crystal & symmetry & method & volume [Å³ per atom] \\
\hline
Zr$_5$Co$_2$Au$_2$ & Cmce & r2SCAN & 19.1 \\
La5Mg4Ga & P4/mmm & r2SCAN & 30.6 \\
Rb2LiScBr6 & Fm-3m & r2SCAN+rVV10 & 29.9 \\
MgZnHfO4 & Imma & r2SCAN & 11.6 \\
Ca$_3$Pd$_8$Ga & R3m & r2SCAN & 18.4 \\
Hf$_3$MoZn$_2$ & Cmmm & r2SCAN & 18.1 \\
Cu$_2$OI & I-42d & r2SCAN & 17.9 \\
Y4AuInO & Cmcm & r2SCAN & 23.9 \\